Q: What does r²SCAN+rVV10 give for the reaction Si-O + HF → Si-F + H-O of one molecule with one Si-O bond in amorphous Si36O75H6 cell representing SiO2 with one OH per six silicon atoms (one bond selected for low ETS, r = 1.61 Å, CN(attacked Si) = 4 O, CN(leaving O) = 2 Si, θ(Si–O–Si) = 130°) (remark: barely checked against measurements; the glass is a bond-switching model; probably about 0.2 eV too low, to judge by coupled cluster on molecules; the attacked bond doesn't fully break)?
A: The reaction barrier measured from the free molecule and the empty glass is 0.44 eV and the ΔE‡ relative to the molecule's lowest minimum beside the bond is 0.97 eV.